Within GGA-PBEsol, ordered Mg0.75Zn0.25O (P4/nmm) (-2.25% (001) biaxial strain, out-of-plane dimension fixed) is found to have a computed minimum direct band gap of 3.766 eV.
PbSr4Te5 (I4/m) was studied in GGA-PBEsol (remark: without LO-TO splitting), where its ω_max(Γ) equals 130 1/cm.